First-principles data

crystal & system & theory & remark & result \\
\hline
bare (111)-oriented platinum surface & C atom (in C3H9Si; bonded to 3 H and Si; one of 3 alike) of the adsorbed product of the step SiHMe3 → SiMe3* + H*, adsorption density 0.94 nm⁻² & RPBE ΔSCF on r2SCAN+rVV10 geometries & its lab check passed, but had no case like this; the program warned about the relaxation's electronic state; the product may have lower forms & E_B(C 1s) (E_F = 0, calibrated to one experimental line) 282.98 eV \\
a-Al2O3 (7.2 OH/nm²) & C atom (bonded to 2 H and 2 C; one of 4 alike) of intact adsorbed HexSH, adsorption density 0.45 nm⁻² & PBEsol ΔSCF on r2SCAN+rVV10 geometries & its lab check passed, but had no case like this; one small patch, and a learned potential made the glass; the surface is metastable, as it has a lower form & E_B(C 1s) (adsorbate-free surface E_vac = 0, calibrated to one experimental line) 290.16 eV \\
fluorinated monoclinic HfO2(001), with 7.6 bridging F per nm² & C atom (bonded to H and 2 O) of intact adsorbed HCOOH, coverage 0.95 per nm² & PBEsol ΔSCF on r2SCAN+rVV10 geometries & its lab check passed, but had no case like this; one of several forms of this termination; the surface is metastable, as it has a lower form; less sure, as electrons probably drifted into a level that the hole pulls down & E_B(C 1s) (adsorbate-free surface E_vac = 0, calibrated to one experimental line) 295.04 eV \\
clean (0001) surface of β-Si3N4 & C atom (bonded to 2 H, C and Al; one of 2 alike) of intact adsorbed AlEt3, adsorption density 0.67 nm⁻² & HSE06 ΔSCF on r2SCAN+rVV10 geometries & its lab check passed, but had no case like this; the surface is metastable, as it has a lower form; at best metastable, as a reacted form is lower & E_B(C 1s) (adsorbate-free surface E_vac = 0, calibrated to one experimental line) 289.53 eV \\
(101) face of alpha-cristobalite SiO2 carrying 4.9 hydroxyls per square nanometre as single silanols & C atom (in C4H11GaN2; bonded to 2 H and N) of the adsorbed product of the step O-Ga(NMe2)2* + H → O-Ga(NMe2)(NMeCH2)* + H2 (earlier: Ga(NMe2)3 monomer binds at O-H and loses NMe2 as HNMe2), adsorption density 0.61 nm⁻² & HSE06 ΔSCF on r2SCAN+rVV10 geometries & its lab check passed, but had no case like this; the product may have lower forms & E_B(C 1s) (adsorbate-free surface E_vac = 0, calibrated to one experimental line) 290.26 eV \\
Si0.5Ge0.5(100)(2×1) surface with one chlorine atom bonded to each end of every dimer & C atom (in C4H10Al; bonded to 2 H, C and Al; one of 2 alike) of reacted AlEt3 (split into C4H10AlCl (with Cl from the slab, with no bond to the surface) and C2H5 (on Si)), adsorption density 0.82 nm⁻² & HSE06 ΔSCF on r2SCAN+rVV10 geometries & its lab check passed, but had no case like this; one random arrangement of the alloy; other products may be lower & E_B(C 1s) (adsorbate-free surface E_vac = 0, calibrated to one experimental line) 288.41 eV \\
hydroxylated monoclinic ZrO2(-111), with 2.3 terminal OH, 2.3 bridging OH and 2.3 H2O per nm² & C atom (in C9H24HfN3; bonded to 3 H and C; one of 3 alike) of the adsorbed product of the step O-H* + Hf(NEtMe)4 → O-Hf(NEtMe)3* + HNEtMe, coverage 0.75 per nm² & PBEsol ΔSCF on r2SCAN+rVV10 geometries & its lab check passed, but had no case like this; the product may have lower forms & E_B(C 1s) (adsorbate-free surface E_vac = 0, calibrated to one experimental line) 289.52 eV \\
bare (110)-oriented tantalum surface & C atom (in C14H17Ru; bonded to 2 C, and to 3 Ta of the surface) of reacted Ru(EtCp)2 (split into C14H17Ru (on Ta) and H (on Ta)), adsorption density 0.81 nm⁻² & PBEsol ΔSCF on r2SCAN+rVV10 geometries & its lab check passed, but had no case like this; other products may be lower & E_B(C 1s) (E_F = 0, calibrated to one experimental line) 284.17 eV \\
AlN(10-10) (clean surface) & C atom (in C6O5W; bonded to W, and to N of the surface) of reacted W(CO)6 (split into C6O5W (on Al and N) and O (on Al)), adsorption density 1.08 nm⁻² & PBEsol ΔSCF on r2SCAN+rVV10 geometries & its lab check passed, but had no case like this; other products may be lower; less sure, as electrons probably drifted into a level that the hole pulls down & E_B(C 1s) (adsorbate-free surface E_vac = 0, calibrated to one experimental line) 290.43 eV \\
bare (111)-oriented aluminum surface & C atom (in CH3; bonded to 3 H, and to Al of the surface) of the adsorbed product of the step Pt(MeCp)Me3 → Pt(MeCp)Me2* + Me*, adsorption density 0.91 nm⁻² & RPBE ΔSCF on r2SCAN+rVV10 geometries & its lab check passed, but had no case like this; the product may have lower forms & E_B(C 1s) (E_F = 0, calibrated to one experimental line) 283.14 eV \\
fluorinated wurtzite ZnO(10-10), with 11.9 F per nm² & C atom (in C5HF6O2; bonded to H and 2 C) of reacted hexafluoroacetylacetone (enol) (split into C5HF6O2 (on Zn) and H (on O)), coverage 0.75 per nm² & r2SCAN ΔSCF on r2SCAN+rVV10 geometries & its lab check passed, but had no case like this; the surface is metastable, as it has a lower form; other products may be lower & E_B(C 1s) (adsorbate-free surface E_vac = 0, calibrated to one experimental line) 291.10 eV \\
bare (110)-oriented tungsten surface & C atom (in C5H4; bonded to H and 2 C, and to 2 W of the surface; one of 2 alike) of the adsorbed product of the step C5H5* → C5H4* + H* (earlier: Cp is adsorbed alone), adsorption density 0.88 nm⁻² & PBEsol ΔSCF on r2SCAN+rVV10 geometries & its lab check passed, but had no case like this; the product may have lower forms & E_B(C 1s) (E_F = 0, calibrated to one experimental line) 284.92 eV \\
bare (111)-oriented copper surface & C atom (bonded to 3 H and O) of intact adsorbed OCH3, adsorption density 1.14 nm⁻² & PBEsol ΔSCF on r2SCAN+rVV10 geometries & - & E_B(C 1s) (E_F = 0, calibrated to one experimental line) 285.73 eV \\
bare Mo(110) & C atom (in C5H5Co; bonded to H, 2 C and Co; one of 5 alike) of the adsorbed product of the step CoCp2 → Co(C5H5)* + C5H5*, coverage 0.89 per nm² & r2SCAN ΔSCF on r2SCAN+rVV10 geometries & its lab check passed, but had no case like this; the product may have lower forms & E_B(C 1s) (E_F = 0, calibrated to one experimental line) 284.57 eV \\
bare (111)-oriented nickel surface & C atom (in CO; bonded to O, and to 3 Ni of the surface) of the adsorbed product of the step CoCp(CO)2 → Co(C5H5)(CO)* + CO*, adsorption density 1.20 nm⁻² & r2SCAN ΔSCF on r2SCAN+rVV10 geometries & its lab check passed, but had no case like this; the product may have lower forms & E_B(C 1s) (E_F = 0, calibrated to one experimental line) 285.27 eV \\
(111)-oriented TiN with one NH on every N site of the next growth layer & C atom (in C8H24N4Ta; bonded to 3 H and N; one of 8 alike) of the adsorbed product of the step N-H* + Ta(NMe2)5 → N-Ta(NMe2)4* + HNMe2, adsorption density 1.08 nm⁻² & r2SCAN ΔSCF on r2SCAN+rVV10 geometries & its lab check passed, but had no case like this; an idealized termination; the product may have lower forms; the hole is probably overscreened in this small cell & E_B(C 1s) (E_F = 0, calibrated to one experimental line) 286.27 eV \\
bare C54-TiSi2(001) & C atom (bonded to H and 2 C, and to Ti of the surface; one of 4 alike) of intact adsorbed HfCp(NMe2)3, coverage 0.64 per nm² & RPBE ΔSCF on r2SCAN+rVV10 geometries & its lab check passed, but had no case like this; the thin slab distorts; the surface is metastable, as it has a lower form; partly dissociated, with a bond stretched by over 18%; at best metastable, as a reacted form is lower & E_B(C 1s) (E_F = 0, calibrated to one experimental line) 284.52 eV \\
clean anatase TiO2(101) surface & C atom (bonded to 3 H and C; one of 2 alike) of intact adsorbed acetone, adsorption density 0.86 nm⁻² & HSE06 ΔSCF on r2SCAN+rVV10 geometries & - & E_B(C 1s) (adsorbate-free surface E_vac = 0, calibrated to one experimental line) 291.18 eV \\
Ir(111), with a quarter layer of O in fcc hollows (2×2) & C atom (bonded to 3 H and C) of intact adsorbed HNEtMe, coverage 0.98 per nm² & PBEsol ΔSCF on r2SCAN+rVV10 geometries & its lab check passed, but had no case like this; the hole is probably overscreened in this small cell & E_B(C 1s) (E_F = 0, calibrated to one experimental line) 285.02 eV \\
GaN(10-10) (clean surface) & C atom (in CH3; bonded to 3 H, and to Ga of the surface) of reacted AlMe2(OiPr) (split into C4H10AlO (on Ga and N) and CH3 (on Ga)), adsorption density 1.01 nm⁻² & r2SCAN ΔSCF on r2SCAN+rVV10 geometries & its lab check passed, but had no case like this; other products may be lower & E_B(C 1s) (adsorbate-free surface E_vac = 0, calibrated to one experimental line) 288.28 eV \\
InP(110) (clean surface) & C atom (bonded to H, N and C; one of 2 alike) of intact adsorbed pyridine, adsorption density 0.68 nm⁻² & PBEsol ΔSCF on r2SCAN+rVV10 geometries & its lab check passed, but had no case like this; less sure, as electrons probably drifted into a level that the hole pulls down & E_B(C 1s) (adsorbate-free surface E_vac = 0, calibrated to one experimental line) 291.05 eV \\
hydroxylated (0001) slab of hexagonal La2O3 (OH coverage: 10.0 nm⁻²) & C atom (in C4H10AlO; bonded to 3 H and Al) of the adsorbed product of the step O-H* + AlMe2(OiPr) → O-AlMe(OiPr)* + CH4, adsorption density 0.83 nm⁻² & r2SCAN ΔSCF on r2SCAN+rVV10 geometries & its lab check passed, but had no case like this; one of several forms of this termination; the surface is metastable, as it has a lower form; the product may have lower forms; a little less sure, as it converged slowly & E_B(C 1s) (adsorbate-free surface E_vac = 0, calibrated to one experimental line) 287.65 eV \\
amorphous Al2O3 between Mo(110) electrodes with 6.2 more O per nm² & added C atom (bonded to 1 Al at 1.89 Å and 4 Mo at 2.01 to 2.34 Å; 0.9 Å outside the electrode's outer plane) at C on O's site (0.9 Å outside the electrode's outer plane) in a stack & LAK ΔSCF on r2SCAN geometries & atoms' shifts narrowly missed their lab check; one small model of the interface; the stack has a lower, rebuilt form; includes a wider rearrangement of the stack; atoms move off their sites; the oxide's binding energies are probably too high & C 1s core-electron binding energy (CEBE) from the Fermi level, with one-line calibration to experiment 282.03 eV \\
Ge(100)-(2×1) slab with one OH at the same end of every dimer in a row and one H at the opposite end & C atom (in C6H18N3Sn; bonded to 3 H and N; one of 6 alike) of the adsorbed product of the step O-H* + Sn(NMe2)4 → O-Sn(NMe2)3* + HNMe2, adsorption density 0.78 nm⁻² & r2SCAN ΔSCF on r2SCAN+rVV10 geometries & its lab check passed, but had no case like this; the product may have lower forms & E_B(C 1s) (adsorbate-free surface E_vac = 0, calibrated to one experimental line) 290.30 eV \\